Simulation summary

Compound	Space group	System	Theory	Remark	Effective phonon frequency ħΩ for charge state -1 in the -1/-2 configuration coordinate diagram [meV]	Relaxation energy in charge state -2, from the equilibrium geometry of charge state -1 [eV]	Huang–Rhys factor S for relaxation in charge state -2 from the geometry of charge state -1	Effective phonon frequency ħΩ for charge state -2 in the -1/-2 configuration coordinate diagram [meV]	Emission FWHM at 0 K for electron capture in charge state -1 [eV]
tetragonal SrTiO3	I4/mcm	Zn on Ti's site, net spin 1 μB at charge -1 and 0 μB at charge -2	HSE06	one charge is never the lowest (negative U); depends on the cell's size; may include a distortion of the host itself; such values missed their lab check	27	1.46	42	30	0.61